According to r2SCAN, Ca3Fe2O7 (P2_1) (remark: the magnetic order is undecided) has a largest atomic moment of 3.36 μB, a magnetisation of 0.00 T and a lead of parallel spins over the best other order of -1 meV per magnetic atom.
According to r2SCAN, Fe8Co7Cu (Pm-3m) has a largest atomic moment of 3.08 μB, a magnetisation of 2.33 T, a size of the spin polarisation at Fermi level of 18 % and a lead of parallel spins over the best other order of 107 meV per magnetic atom.
At the r2SCAN level, KHgZnF6 (F-43m) (remark: the magnetic order is undecided) shows a largest atomic moment of 0.06 μB, a magnetisation of 0.02 T, a size of the spin polarisation at Fermi level of 1 % and a lead of parallel spins over the best other order of 2 meV per magnetic atom.
According to r2SCAN+rVV10, MnGe4Te2 (P-3m1) has a largest atomic moment of 4.27 μB, a magnetisation of 0.00 T, a size of the spin polarisation at Fermi level of 0.00 % and a lead of parallel spins over the best other order of -20 meV per magnetic atom.
According to r2SCAN, Tb3Al (Pm-3m) (remark: 4f moments left out; the magnetic order is undecided) has a largest atomic moment of 0.16 μB, a magnetisation of 0.08 T, a size of the spin polarisation at Fermi level of 5 % and a lead of parallel spins over the best other order of 2 meV per magnetic atom.
At the r2SCAN+U level, CaCo6O12 (P-1) shows a largest atomic moment of 1.03 μB, a magnetisation of 0.00 T and a lead of parallel spins over the best other order of -17 meV per magnetic atom.
At the r2SCAN+U level, NiPtO3 (P21/c) shows a largest atomic moment of 1.65 μB, a magnetisation of 0.00 T and a lead of parallel spins over the best other order of -1 meV per magnetic atom.
At the r2SCAN level, GdScS3 (Pnma) (remark: the magnetic order is undecided) shows a largest atomic moment of 6.97 μB, a magnetisation of 0.00 T and a lead of parallel spins over the best other order of -1 meV per magnetic atom.